Computed values

crystal & symmetry & system & method & remark & result & experimental value \\
\hline
Si & #12 & (010) biaxial strain, ε = +1.2% & DFT-LDA & doubtful: the k-points may have missed a band edge, or a crossing of bands & m$_{e}$* 0.29 mₑ & unstrained Si (phase not stated): electron mass 0.19 m_e (lowest value of the anisotropic mass) \\
Cs2WBr4I2 & I4/mmm & - & vdW-DF-C09 & doubtful: a missing or small moment may come from starting with too little spin, or none & N(E) within ~0.2 eV of E$_{F}$ 1.296 states/eV per atom & - \\